| Crystal | Space group | Method | Remark | Formation enthalpy [eV/atom] |
|---|---|---|---|---|
| YScGaN3 | P3m1 | LDA | doubtful: it includes the strain energy of another functional's geometry | -1.56 |
| TiAgPt₂ | P6̄m2, #187 | LDA | - | -0.43 |
| K₃Ba | Fm3̄m, #225 | LDA | - | 0.14 |
| MgZnSe₂ | P3m1, #156 | LDA | - | -0.93 |
| ScAl₂N₃ | P3m1, #156 | PBEsol | - | -1.48 |
| Ti2HfCN2 | I4/mmm | PBEsol | - | -1.55 |
| HfNbC₂ | P4/mmm, #123 | r2SCAN | - | -0.92 |
| KSnP | P6₃mc, #186 | PBEsol | - | -0.37 |